* PtAgBi2 (P-3m1), (0001) surface: r2SCAN electron work function 3.93 eV
* V5Ge3B (P63/mcm), (0001) surface: r2SCAN electron work function 3.79 eV
* Mg2ZrIr3 (P-3m1), (10-12) surface: r2SCAN electron work function 4.44 eV
* V5C2 (C2/m), (041) surface: r2SCAN electron work function 3.68 eV
* SrCa$_{2}$Ag (010) (Cmcm, no. 63): r2SCAN electron work function 2.72 eV
* Rh$_{4}$In$_{3}$Ga (111) (P4/mmm, no. 123): r2SCAN electron work function 4.52 eV
* Zr$_{2}$O (023) (Pbcn, no. 60): r2SCAN electron work function 3.11 eV
* hcp copper (0001) (P6$_{3}$/mmc, no. 194): r²SCAN+rVV10 electron work function 4.95 eV [observed: Cu (Fm-3m): work function = 4.8 eV (surface before alkali metal deposition)]
* Pt$_{7}$Cu (110) (Fm-3m, no. 225): r2SCAN electron work function 5.26 eV
* Laves phase Ti$_{2}$Ni$_{3}$Si (10-12): r2SCAN electron work function 3.77 eV
* L12 Pd$_{3}$Sn (221): r²SCAN+rVV10 electron work function 4.60 eV
* Y2HgTl (Fm-3m), (331) surface: r2SCAN electron work function 3.53 eV
* Zr2Al (I4/mcm), (310) surface: r2SCAN electron work function 3.82 eV
* UFeB$_{4}$ (010) (Pbam, no. 55): r²SCAN+rVV10 electron work function 4.32 eV
* USbTe (001) (P4/nmm, no. 129): r²SCAN+rVV10 electron work function 4.78 eV
* ZrCu2Zn (Fm-3m), (221) surface: r2SCAN electron work function 3.51 eV
* Ac$_{2}$TeSe (10-14) (R-3m, no. 166): r²SCAN+rVV10 electron work function 2.33 eV
* Ba$_{3}$PdCd$_{3}$ (20-1) (C2/m, no. 12): r2SCAN electron work function 2.16 eV
* Sc$_{2}$GaTe (10-12) (P6$_{3}$/mmc, no. 194): LDA electron work function 3.37 eV
* La5Ni2Al3 (Cmcm), (110) surface, no spin: r2SCAN electron work function 2.54 eV
* Pd5TlSe (P4/mmm), (113) surface: r2SCAN electron work function 4.71 eV
* SrCu$_{2}$Si$_{2}$ (101) (I4/mmm, no. 139): r2SCAN electron work function 2.30 eV
* Mg$_{3}$AuGa$_{3}$ (11-1) (C2/m, no. 12): r2SCAN electron work function 3.64 eV
* Mg$_{3}$Au$_{2}$Zn (010) (Cmmm, no. 65): r2SCAN electron work function 3.89 eV